NaW2O5(AsO4) (P212121), O vacancy, site 4a at 0.1 0.75 0.2 | HSE06 (remark: further charges may be stable) | trap level Et − Ev (0/2+): 2.49 eV | trap depth Ec − Et (0/2+): 0.73 eV
monoclinic Cu2O7Sr4 (P2_1/c), Sr-site Y (YSr), on the 4e position, fractional coordinates 0.29, 0.22, 0.21 | HSE06 (remark: further charges may be stable) | trap level Et − Ev (0/1+): 1.49 eV | trap depth Ec − Et (0/1+): 0.68 eV
SrMgSbF (P4/nmm), C on Sb's site | r2SCAN with HSE06 band edges | trap level Et − Ev (1−/0): 0.96 eV | trap depth Ec − Et (1−/0): 0.72 eV
Si (silicon), complex of interstitial Cl and Sb on a lattice site (Cl_i–Sb_Si) | r2SCAN (remark: Sb_Si–Cl_i(+2) is lower with its parts further apart) | trap level Et − Ev (0/2+): 0.39 eV
monoclinic BaKO7Si2Y (P2_1/c), O-site F (FO), on the 4e position, fractional coordinates 0.26, 0.54, 0.63 | r2SCAN with HSE06 band edges | trap level Et − Ev (1−/1+): 5.27 eV | trap depth Ec − Et (1−/1+): 1.22 eV
orthorhombic Ba2O3Sr (Immm), Sr-site Dy (DySr) | r2SCAN with HSE06 band edges (remark: further charges may be stable; 4f levels left out) | trap level Et − Ev (0/1+): 3.54 eV | trap depth Ec − Et (0/1+): 0.00 eV
α-La2O9W2, native La interstitial (La_i) | HSE06 | trap level Et − Ev (2+/3+): 3.38 eV | trap depth Ec − Et (2+/3+): 1.11 eV
wurtzite beryllium oxide, complex of Be-site B and Be-site B (BBe–BBe) | PBE0 | trap level Et − Ev (0/2+): 6.46 eV | trap level Et − Ev (1−/0): 7.89 eV | trap level Et − Ev (2−/1−): 8.18 eV